DFT results

HSE run on aluminum nitride, pair made of a substitutional Li impurity at the Al site and a substitutional Zn impurity at the Al site, lowest-energy configuration for each charge state (remark: the pair may not be bound; not checked against measurements) finished: charge-state -2 relaxation volume, Fermi level pinned to the valence band edge = 8.2 Å³, trace of the relaxation volume tensor for q = -2, EF at the CBM = -5.8 Å³, change in formation energy per unit tensile biaxial strain in the (001) plane for charge state -2 with the Fermi level at the valence band maximum = -417 meV/%, strain sensitivity of the defect formation energy under [100] uniaxial tensile stress, signed minimum over orientations (q = -2, Fermi level at VBM) = -150 meV/%, strain coefficient of the formation energy (tension positive) for uniaxial loading along [100] with free lateral relaxation, most positive over orientations, charge -2, Fermi level at EV = -147 meV/%